Calculations on B19 TiAu martensite (uniaxially strained by -1.5% along [010]) with PBEsol+DMFT yield a largest local d moment surviving at long times in the paramagnet of 0.571 μB, a largest instantaneous d-shell magnetic moment of 1.740 μB and a mass enhancement m*/m of 1.608. Calculations on Al$_{7}$P$_{4}$Sb$_{3}$ (R3) (-1% (11$\bar{2}$0) biaxial strain) with PET-OMat-S (machine-learned potential) yield a mean atomic volume of 24.0 Å^3/atom. Calculations on HfTiO4 (P-421m) (+1% biaxial strain in the (001) plane, other dimensions held) with DFT-PBEsol yield a calculated lowest direct band-gap energy E$_{dir}$ of 2.431 eV. With PBEsol+SOC, we obtain for Heusler NbCo2Al (Fm-3m) (at 8 GPa) (remark: doubtful: the smearing may have much effect on the result) a net magnetization of 0.49 μ_B/atom. In the lab, NbCo2Al (Fm-3m) at ambient pressure shows a saturation moment per atom of 0.338 μB (at 4.2 or 5 K). With DFT-HSE06, we obtain for ThCr2Si2-type NpCo$_{2}$Si$_{2}$ (remark: not the ground state) a density of states within about 0.2 eV of the Fermi energy of 0.317 states/eV per atom, a degree of spin polarisation around E$_{F}$ of 32.54 % and a highest spin moment of any atom of 3.214 μB. Calculations on indium gallium antimonide (In$_{5}$Ga$_{3}$Sb$_{8}$) (C2/m) with SevenNet-0 (machine-learned potential) yield a mean atomic volume of 27.2 Å^3/atom. Calculations on Ti4SiC5 (R3m) with rev-vdW-DF2 yield a density of states within about 0.2 eV of the Fermi energy of 0.590 states/eV per atom. Calculations on Ni$_{2}$AgSn intermetallic (F$\bar{4}$3m) with DFT-PBEsol yield a calculated band gap E$_{g}$ of 0.00 eV. With TM, we obtain for Y$_{3}$Ru$_{2}$In intermetallic (P4/mmm) a calculated band gap E$_{g}$ of 0.00 eV. Calculations on RhPtCuAl6 (P4mm) with DFT-HSE06 yield a calculated band gap E$_{g}$ of 0.00 eV. Calculations on lithium uranium iron arsenide (LiUFe$_{4}$As$_{4}$) (Cmmm) with TASK (remark: doubtful) yield a net magnetization of 0.67 μ_B/atom. Calculations on NbAl$_{4}$ intermetallic (I4/m) with DFT-HSE06 yield a calculated band gap E$_{g}$ of 0.00 eV. With DFT-r2SCAN, we obtain for CV2 (P-3m1) (+1.2% uniaxial strain along [0001]) a density of states within about 0.2 eV of the Fermi energy of 0.407 states/eV per atom, an average v$_{F}$ of 2.361 10⁵ m/s, a strain energy of 2.131 meV atom⁻¹ and a uniaxial stress (tension positive) of 5.183 GPa. Calculations on K$_{3}$AuSn$_{4}$ intermetallic (Pmmn) (at 3 GPa) with PET-OMat-S (machine-learned potential) yield a mean atomic volume of 32.2 Å^3/atom. With DFT-r2SCAN, we obtain for Ni2CoGaO6 (R3) (+3% biaxial strain in the (0001) plane) a highest spin moment of any atom of 1.461 μB, a strain energy of 20.44 meV atom⁻¹ and an average in-plane stress (tensile positive) of 11.97 GPa. Calculations on titanium tin sulfide (Ti$_{4}$SnS$_{10}$) (C2/m) (at the lattice parameters of Hf$_{4}$SnS$_{10}$) with HSE06+D3(BJ) yield a calculated lowest direct band-gap energy E$_{dir}$ of 1.381 eV. Calculations on VCo$_{2}$Pt intermetallic (P4/mmm) with DFT-PBEsol yield a longitudinal wave velocity of the polycrystalline aggregate of 6.108 km/s, a transverse acoustic velocity v$_{T}$ in polycrystalline form of 3.554 km/s and a θ$_{D}$ from elastic constants of 515.3 K. Calculations on V8O15 (P-1) (+0.75% uniaxial strain along [010]) with DFT-r2SCAN yield a density of states within about 0.4 eV of the Fermi energy of 0.400 states/eV per atom, a degree of spin polarisation around E$_{F}$ of 99.82 %, a highest spin moment of any atom of 1.209 μB, a strain energy of 0.436 meV atom⁻¹ and a uniaxial stress (tension positive) of 2.149 GPa. With MACE-MPA-0 (machine-learned potential), we obtain for In$_{2}$GaPBi$_{2}$ (I$\bar{4}$m2) a B$_{0}$ of 44 GPa. With HSE06+D3(BJ), we obtain for C$_{12}$H$_{4}$F$_{4}$I$_{2}$O$_{2}$ (P$\bar{1}$) a calculated lowest direct band-gap energy E$_{dir}$ of 2.149 eV. With PET-MAD-S 1.6+D3(BJ) (machine-learned potential), we obtain for potassium gold arsenide (KAu$_{2}$As) (Cmcm) a min. optical phonon freq. at Γ (imag. as negative) of 21.23 1/cm. With DFT-PBEsol, we obtain for VPSiO (Pmc2$_{1}$) (remark: not the ground state) a calculated band gap E$_{g}$ of 0.00 eV. With DFT-PBEsol, we obtain for Hg$_{3}$Mg$_{5}$S$_{7}$Se (P3m1) a heat of formation of -0.92 eV atom⁻¹. With DFT-PBEsol, we obtain for MnFePt$_{3}$Ni$_{3}$ intermetallic (C2/m) a heat of formation of -0.20 eV atom⁻¹. With DFT (LDA), we obtain for CuGaSi$_{2}$O$_{6}$ (R3) (+2% (0001) biaxial strain) an average electron effective mass of 0.37 m_0. Calculations on cadmium magnesium sulfide (CdMg$_{5}$S$_{6}$) (P3m1) with HSEsol yield a calculated lowest direct band-gap energy E$_{dir}$ of 3.323 eV. With DFT (LDA), we obtain for NbMn$_{8}$Ni$_{3}$ intermetallic (P3m1) (remark: doubtful: it includes the strain energy of another functional's geometry) a heat of formation of 0.05 eV atom⁻¹. With r²SCAN+D3(BJ), we obtain for NbMo2S3Se3 (P3m1) a mean atomic volume of 19.5 Å^3/atom. With DFT-r2SCAN, we obtain for TaRuFeTl intermetallic (F$\bar{4}$3m) a B$_{0}$ of 223 GPa. Calculations on tungsten molybdenum chromium carbide (W$_{2}$Mo$_{2}$CrC$_{5}$) (Amm2) with r²SCAN-L (remark: doubtful: it includes the strain energy of another functional's geometry) yield a heat of formation of -0.13 eV atom⁻¹. With DFT-r2SCAN, we obtain for manganese silicide (Mn$_{12}$Si$_{5}$) (R32) a heat of formation of -0.21 eV atom⁻¹. Calculations on Ti$_{2}$Ni$_{4}$AlGa intermetallic (P4/mmm) with PET-OMat-S (machine-learned potential) yield an elastic constant C$_{44}$ of 70.55 GPa, a VRH Poisson's ratio of 0.371, a longitudinal wave velocity of the polycrystalline aggregate of 5.633 km/s, a transverse acoustic velocity v$_{T}$ in polycrystalline form of 2.552 km/s and a θ$_{D}$ from elastic constants of 365.2 K.